At the WC level, TiSi (Pm-3m) (at 1.5 GPa) shows a mean density of states in a window of roughly ±0.2 eV centred on EF of 1.519 states/eV per atom and an average band velocity magnitude at EF of 2.613 10⁵ m/s.
According to DFT-PBEsol, Sn2CSi (#11) has a mean density of states in a window of roughly ±0.2 eV centred on EF of 0.089 states/eV per atom.
At the PBE+D3(BJ) level, InS (#12) shows a lattice constant a of 11.67 Å, a b lattice parameter of 3.969 Å, a unit cell dimension c of 4.244 Å, a theoretical density of 5.314 g/cm³, a mean nearest-neighbour distance of 2.550 Å and an angle between the a and c axes of the conventional cell of 111.0 degrees. In experiments on InS (Pnnm), the density is 5.18 g/cm³.
According to DFT-PBE, ordered Hf0.25Zr0.75O2 (#25) (-1.6% biaxial strain in the (100) plane) has a lattice constant a of 3.664 Å, a b lattice parameter of 7.117 Å, a unit cell dimension c of 5.194 Å, a theoretical density of 7.113 g/cm³, a mean nearest-neighbour distance of 2.074 Å and a minimum first-shell distance around Hf of 2.064 Å.
At the DFT-PBEsol level, CrIn2TiO6 (P-6m2) shows a mean density of states in a window of roughly ±0.2 eV centred on EF of 0.241 states/eV per atom, a near-EF spin polarization of 31.90 % and a largest on-site spin moment of 2.925 μ_B.
At the GFN1-xTB (tight binding) level, MoWNbS6 (#8) shows a mean atomic volume of 16.7 Å³/atom.
According to DFT-PBE, Si2GeSb4 (#11) has a lattice constant a of 11.01 Å, a b lattice parameter of 4.116 Å, a unit cell dimension c of 11.11 Å, a theoretical density of 4.424 g/cm³, a mean nearest-neighbour distance of 2.666 Å and an angle between the a and c axes of the conventional cell of 113.3 degrees.
According to DFT (LDA), TaLi7O6 (#146) has a lattice constant a of 5.444 Å, a unit cell dimension c of 14.41 Å, a theoretical density of 4.383 g/cm³ and a mean nearest-neighbour distance of 1.886 Å.
According to DFT-PBEsol, Cs2NaGaF6 (Fm-3m) has a theoretical density of 4.843 g/cm³, a mean nearest-neighbour distance of 2.203 Å, a lattice constant a of 8.653 Å and an average Ga-site bond length (6 nearest neighbors) of 1.927 Å.
According to DFT-PBE, Ti4LaCa2NaO12 (#111) (-0.8% biaxial strain in the (100) plane) has a hole conductivity effective mass (directional harmonic mean) of 1.786 m_0, a ΔE vs. the undeformed cell of 1.683 meV/atom and a mean in-plane normal stress in the tension-positive convention of -2.905 GPa.
At the r2SCAN+rVV10 level, an atomically thin sheet of VWTe4 (remark: doubtful) shows a work function φ of 4.94 eV.
At the DFT (LDA) level, ScSb3SeTe5 (Cm) shows a ΔHf of -0.37 eV/atom.
According to PBE+U, NiNaSiO4 (#19) has a lattice constant a of 7.226 Å, a b lattice parameter of 7.340 Å and a unit cell dimension c of 7.519 Å.
According to rev-vdW-DF2, Nb3Ir3SnGeSi2 (Pm) has a mean density of states in a window of roughly ±0.2 eV centred on EF of 0.655 states/eV per atom.
At the r2SCAN+D3(BJ) level, CdSSe4 (#31) (+1.6% uniaxial strain along [100]) shows a hole conductivity effective mass (directional harmonic mean) of 0.537 m_0, a ΔE vs. the undeformed cell of 1.139 meV/atom and a uniaxial stress σ (positive in tension) of 0.754 GPa.
At the DFT-PBEsol level, PbYbS2 (#166) (remark: doubtful; 4f levels left out) shows a theoretical Eg^dir of 1.494 eV.